Ga2Nb5Si (I4/mcm, no. 140); PBEsol; net magnetic moment: 0.0 μB/atom
1T-TiTe2 (P-3m1); r2SCAN+rVV10; formation energy: -0.8 eV/atom; vs experiment: formation enthalpy -50.9 kcal/mol